DFT results

crystal & symmetry & case & experiment & method & remark & surface energy σ [J/m²] \\
\hline
Zr5Zn & P4/mmm & (110) surface, 4.5 Å film & - & GGA-PBEsol & - & 1.58 \\
(11-20)-oriented ZrPdAg surface & P63/mmc, hexagonal & t_film = 4.7 Å & - & GGA-PBEsol & - & 1.46 \\
(11-20)-oriented Ti2RhN surface & R-3m, rhombohedral & t_film = 5.8 Å & - & HISS & doubtful: it includes the strain energy of another functional's geometry & 2.45 \\
(110)-oriented TiIrCoAl surface & P4mm, tetragonal & t_film = 8.5 Å & - & HSE03 & doubtful: it includes the strain energy of another functional's geometry & 1.75 \\
(100)-oriented Cu2AlBSe4 surface & I-4, tetragonal & t_film = 13.4 Å & - & r²SCAN & - & 0.90 \\
(10-11)-oriented MgNi6Ge6 surface & P6/mmm, hexagonal & t_film = 11.4 Å & - & vdW-DF3-opt1 & doubtful: it includes the strain energy of another functional's geometry & 1.26 \\
K5CuSb2 & R-3m & (10-10) surface, 5.1 Å film & - & PET-OMat-S (machine-learned potential) & - & 0.23 \\
(100)-oriented WCrB surface & Immm, orthorhombic & t_film = 9.1 Å & - & BLYP & doubtful: it includes the strain energy of another functional's geometry & 3.21 \\
(110)-oriented Hf2ZrNi surface & P4/mmm, tetragonal & t_film = 8.9 Å & - & GGA-PBEsol & - & 1.83 \\
(010)-oriented Zr2CoSi surface & Pmc21, orthorhombic & t_film = 10.6 Å & - & r²SCAN & - & 2.07 \\
(010)-oriented CaMgNi2In4 surface & Amm2, orthorhombic & t_film = 6.3 Å & - & r2SCAN+rVV10 & doubtful: it includes the strain energy of another functional's geometry & 1.20 \\
(110)-oriented M-type GdTaO4 surface & - & t_film = 9.6 Å & - & HSEsol & doubtful: it includes the strain energy of another functional's geometry & 1.17 \\
(10-10)-oriented CsVI3 surface & P63/mmc, hexagonal & t_film = 6.9 Å & - & r2SCAN+D3(BJ)-ATM & not the ground state & 0.15 \\
(001)-oriented HfTi4N4 surface & I4/m, tetragonal & t_film = 6.3 Å & - & HSE & doubtful: it includes the strain energy of another functional's geometry & 1.53 \\
Cd2OSe & I-42d & (110) surface, 5.9 Å film & - & r2SCAN+D4 & - & 0.65 \\
(110)-oriented Ca4Mg5Sc surface & P4/mmm, tetragonal & t_film = 8.0 Å & - & GGA-PBEsol & - & 0.71 \\
(110)-oriented CaY2Au3 surface & P4/mmm, tetragonal & t_film = 10.1 Å & - & r2SCAN+SOC & - & 0.95 \\
(11-20)-oriented SrGa2Si2 surface & P-3m1, trigonal & t_film = 8.4 Å & - & r²SCAN & - & 0.69 \\
cubic BaF2 & Fm-3m & (110) surface, 4.3 Å film & BaF2 (Fm-3m): surface energy = 0.28 J/m² (single crystal, solid-vapour) & PET-MAD-S 1.6 (machine-learned potential) & - & 0.48 \\
(100)-oriented PtNi6Zn2 surface & C2/m, monoclinic & t_film = 7.6 Å & - & GGA-PBEsol & - & 2.12 \\
(010)-oriented Ti3Cu2Al4 surface & C2/m, monoclinic & t_film = 8.5 Å & - & GGA-PBEsol & - & 1.87 \\
(0001)-oriented Ir2Rh surface & P-3m1, trigonal & t_film = 19.8 Å & - & PET-OMAD-S (machine-learned potential) & - & 2.59 \\
LaPtGa2Al & Imm2 & (100) surface, 8.5 Å film & - & rev-vdW-DF2 & doubtful: it includes the strain energy of another functional's geometry & 1.36 \\
(010)-oriented Sc2MnC2 surface & C2/m, monoclinic & t_film = 9.3 Å & - & GGA-PBEsol & - & 1.56 \\
(110)-oriented Hf2CrRh surface & P4/mmm, tetragonal & t_film = 9.0 Å & - & MACE-MPA-0 (machine-learned potential) & - & 1.81 \\
IrPt & P4/nmm & (100) surface, 8.2 Å film & - & GGA-PBEsol & - & 2.85 \\
(001)-oriented trirutile Cr2TeO6 surface & - & t_film = 13.7 Å & - & r2SCAN+rVV10 & doubtful: it includes the strain energy of another functional's geometry & 1.91 \\
(10-10)-oriented RuRh surface & P-3m1, trigonal & t_film = 9.3 Å & - & MACE-MPA-0 (machine-learned potential) & - & 2.53 \\
(10-10)-oriented Y3PtIn5 surface & P-62m, hexagonal & t_film = 12.8 Å & - & LDA & doubtful: it includes the strain energy of another functional's geometry & 1.27 \\
(10-10)-oriented MgNi2In surface & P63/mmc, hexagonal & t_film = 3.7 Å & - & PET-OMat-S (machine-learned potential) & - & 1.46 \\
(10-10)-oriented GdLa2O3 surface & P-3m1, trigonal & t_film = 9.2 Å & - & GGA-PBEsol & - & 1.31 \\
(010)-oriented Pd2In surface & Pnma, orthorhombic & t_film = 4.2 Å & - & GGA-PBEsol & doubtful: the cells may differ in a second way, such as a distortion that only some of them made, so their differences needn't come from the stated change & 1.45 \\